DFT results

gaseous SnH2(NMe3) by PBE0-D3(BJ) -> Sn-H bond length (central atom to ligand) 1.782 Å, Sn-N bond length (central atom to ligand) 2.379 Å, central Sn atomic charge from intrinsic atomic orbitals 0.14 e, QTAIM charge on the central Sn 0.79 e
gaseous SnH2(OMe)⁺, singlet, cation of: dihydrido(methoxo)tin by ωB97X-D3(BJ) -> Sn–H distance (center to ligand) 1.678 Å, internuclear separation R(Sn–O) 1.878 Å, θ(H–Sn–H) 132 °, smallest H–Sn–O bond angle 112 °, max. bond angle H-Sn-O 116 °